Computed values

According to r2SCAN+rVV10, Si2TeSe in Pm has a visible light transmission (VLT) at 10 nm film thickness of 14 %, a Q_LSP (−ε′/ε″) at 633 nm of 0.00, a reflectance R at λ = 633 nm of 55 %, a reflectivity difference ΔR between polarisations at λ = 633 nm of 8 points, an average interband ε_2 from 800 to 2500 nm of 11.4 and a ⟨σ_abs⟩/V over the 700–1350 nm band for a small sphere in H₂O of 2.2 μm² per μm³.
According to DD-r2SCANH with spin-orbit coupling, CaAs2O6 in P-31m has a computed band gap of 7.28 eV.
At the r2SCAN, with independent particles level, hexagonal La2Ni3Ga in #194 shows a film extinction coefficient at 193 nm of 1.40, a film n at 193 nm of 1.26 and a thickness for OD 3 at 193 nm of 79 nm.
According to an optimally tuned hybrid (PBE-based, with a spin-orbit correction), tetragonal CsPO2N2H4 in #96 has a min. direct gap minus E_g (optimally tuned hybrid DFT) of 0.00 eV.
According to r2SCAN+rVV10, MgZn4Se5 in P3m1 has a net magnetization of 0.00 μ_B/atom.
At the r2SCAN level, the (211) surface of BeSiSb2 in I-42d (remark: may be polar) shows a surface energy σ of 0.88 J m-2.
According to r2SCAN, orthorhombic La2Cu2Hg in #65 has a net magnetization of 0.00 μ_B/atom.
According to phonons at Γ and the response to a field (r2SCAN), KSn in I41/acd has an ε_s (AMSET input) of 13.2 and an effective energy of the polar optical phonons of 13 meV.
According to r2SCAN, orthorhombic Sr4TlSn3 in #25 has a modulus of elasticity in shear of 24 GPa and a Young modulus of 58 GPa.
At the Boltzmann equation in r2SCAN level, tetragonal Li2VF6 in #136 shows a Wigner coherence term as a fraction of the total lattice thermal conductivity at 300 K (r2SCAN, Boltzmann transport) of 20.23 % and a mean relative spectral width of the phonon modes at 300 K from Boltzmann transport theory at the r²SCAN level of 6.54 %.
At the r2SCAN level, orthorhombic LaErO3 in #62 shows a κ_lat along the a axis at 300 K from the phonon Boltzmann equation in r2SCAN of 2.29 W/(m K), a b-axis κ_l at T = 300 K obtained by solving the BTE with the r²SCAN functional of 2.18 W/(m K), a lattice thermal conductivity κ_L in the c direction at 300 K from the phonon BTE with the r2SCAN functional of 2.14 W/(m K), a MFP below which phonons contribute 50% of κ_lat at 300 K (r²SCAN, BTE) of 24.5 nm, a r2SCAN-BTE orientationally averaged lattice thermal conductivity at 300 K in the isotopically pure limit of 2.21 W/(m K) and a four-phonon scattering fraction for heat-carrying modes at 300 K from the Boltzmann transport equation with r2SCAN of 23.9 %.
At the r2SCAN+rVV10 level, tetragonal CdP4 in #92 shows a bulk modulus B_0 of 69 GPa.